First-principles data

Within PBEsol, monoclinic Pb₁₂S₁₀TeSe in C2/m is found to have an energy of mixing ΔE_mix (reference states: Pb₆S₅Te and Pb₆S₅Se, both in space group C2/m) of 0.401 meV/atom.